Calculated properties

single H atom on NiAl(110) (Al/Ni termination) with 6.4 preadsorbed NH per nm², 0.94 nm² cell
functional: rev-vdW-DF2
shortest H–Ni bond length between adsorbate and surface: 1.67 angstrom